PBEsol predicts that the (001) face of rutile-type O2Rh (4.6-Å-thick slab) has a density of states within about 0.2 eV of the Fermi energy of 1.030 states/eV per atom.

PBEsol predicts that a (010) film of PtGe2 (about 12 Å thick, with Pb for the outermost Ge) has a density of states within about 0.2 eV of the Fermi energy of 0.501 states/eV per atom.

PBEsol predicts that Al2Li3 (space group No. 166) has a density of states within about 0.2 eV of the Fermi energy of 0.196 states/eV per atom.

PW91 predicts that the (100) face of MnP-type IrSi (16.7-Å-thick slab) has a density of states within about 0.2 eV of the Fermi energy of 0.542 states/eV per atom.

PBE predicts that the (10-10) face of Al5Mo (space group No. 182) (12.7-Å-thick slab) has a density of states within about 0.2 eV of the Fermi energy of 0.370 states/eV per atom.

PBE predicts that the (110) surface of Fe2CoNiB2 (space group Fmm2) (5.3 Å film) has a density of states within about 0.2 eV of the Fermi energy of 0.774 states/eV per atom, an electron spin polarization in an energy window around EF of -46.65 % and a highest spin magnetic moment among all atomic sites of 2.841 Bohr magnetons.

PBEsol predicts that Ti (space group No. 225) has a density of states within about 0.2 eV of the Fermi energy of 1.645 states/eV per atom and an average band velocity magnitude at EF of 3.566 10⁵ m/s.

PBE predicts that the (101) face of L10 AgAu (space group No. 123) (12.0-Å-thick slab) has a density of states within about 0.2 eV of the Fermi energy of 0.291 states/eV per atom.

r2SCAN predicts that the (001) face of C3Ta2V (space group No. 71) (9.2-Å-thick slab) has a density of states within about 0.2 eV of the Fermi energy of 0.422 states/eV per atom.

WC gives the (100) surface of Fe5Ni2 (space group C2/m) (12.2 Å film) a density of states within about 0.2 eV of the Fermi energy of 1.130 states/eV per atom, an electron spin polarization in an energy window around EF of -29.06 % and a highest spin magnetic moment among all atomic sites of 2.588 Bohr magnetons.

PBE predicts that the (110) face of half-Heusler NiSbZn (6.2-Å-thick slab) (remark: doubtful) has a density of states within about 0.2 eV of the Fermi energy of 0.695 states/eV per atom.

revPBE gives the (111) face of CoCu3 (space group No. 221) (4.1-Å-thick slab) a density of states within about 0.2 eV of the Fermi energy of 1.030 states/eV per atom, an electron spin polarization in an energy window around EF of -73.29 % and a highest spin magnetic moment among all atomic sites of 1.576 Bohr magnetons.

PBE predicts that CoSiTi (space group No. 189) has a density of states within about 0.2 eV of the Fermi energy of 0.714 states/eV per atom.

LDA predicts that the (110) face of AgCoCu (space group No. 107) (7.4-Å-thick slab) has a density of states within about 0.2 eV of the Fermi energy of 0.994 states/eV per atom, an electron spin polarization in an energy window around EF of -70.99 % and a highest spin magnetic moment among all atomic sites of 1.678 Bohr magnetons.

PBE gives the (100) face of MoPt2-type Ni2V (6.2-Å-thick slab) a density of states within about 0.2 eV of the Fermi energy of 1.161 states/eV per atom.

PBEsol predicts that C2SiTa (space group No. 186) has a density of states within about 0.2 eV of the Fermi energy of 0.356 states/eV per atom.

PBE predicts that a (110)-cut slab of Al2Cu (thickness: approx. 12 Å) has a density of states within about 0.2 eV of the Fermi energy of 0.344 states/eV per atom.

PBE gives the (11-20) face of L11 CuPt (space group No. 166) (4.1-Å-thick slab) a density of states within about 0.2 eV of the Fermi energy of 1.298 states/eV per atom.

PBEsol gives PdNiSi2 (space group Pmc21) a density of states within about 0.2 eV of the Fermi energy of 0.259 states/eV per atom.

WC predicts that a (110) film of Mo (about 9 Å thick) has a density of states within about 0.2 eV of the Fermi energy of 0.969 states/eV per atom.

PBEsol predicts that the (100) surface of TaNb3N4 (space group Imm2) (7.4 Å film) has a density of states within about 0.2 eV of the Fermi energy of 0.486 states/eV per atom.

r2SCAN predicts that the (010) surface of CrB4 (space group Pnnm) (5.4 Å film) has a density of states within about 0.2 eV of the Fermi energy of 0.314 states/eV per atom.

PBEsol predicts that HfZrCN (space group P3m1) has a density of states within about 0.2 eV of the Fermi energy of 0.314 states/eV per atom and an average band velocity magnitude at EF of 5.122 10⁵ m/s.

PBE gives the (100) surface of HfZrNbN3 (space group P21/m) (11.2 Å film) a density of states within about 0.2 eV of the Fermi energy of 0.487 states/eV per atom.